| Formula | Space group | Functional | Formation energy from the elements [eV atom⁻¹] |
|---|---|---|---|
| LiVAs | P4/nmm | r2SCAN meta-GGA | -0.7 |